Computed values

C (Fd-3m), Mg on C's site next to interstitial C, charge -2, C1 but nearly Cs symmetry
functional: HSE06 at r2SCAN's lattice
remark: the defect has a further local mode, which wasn't calculated
mean distance from C to 2 C neighbours (for the defect's C): 1.533 Å